Compound & Space group & System & Method & Remark & Result \\
\hline
Ru₂B₃ & P6₃/mmc, #194 & Os on the Ru site, 1-in-16 replacement & DFT (PBEsol) & - & density of states within about 0.4 eV of the Fermi level 0.208 states/eV per atom \\
Na₂BiInSe₄ & P2/m, #10 & neutral Na vacancy defect (site 2 of 2), 32-site supercell, all Δμ = 0 relative to the elemental phases & vdW-DF2 & doubtful: it includes the strain energy of another functional's geometry & defect formation energy 2.64 eV \\
TaMo2 & P4/mmm & neutral Mo vacancy (next to 8 Mo), 24-atom cell & DFT-LDA & - & density of states within about 0.4 eV of the Fermi level 0.757 states/eV per atom \\
Li₄ZnN₂ & R-3m, #166 & neutral Li on the Zn site, supercell of 28 atoms & DD-PBE0 & doubtful & net spin moment of the cell 0.500 μB; largest spin moment on one atom 0.125 μB \\